{"compound": "Sn3Rh5", "space_group": "Cmmm", "system": "Sb_{Sn} (8-fold site), substituted fraction x = 1/12", "method": "r²SCAN+SOC", "remark": "doubtful: it includes the strain energy of another functional's geometry", "energy of substitution [eV]": 0.10}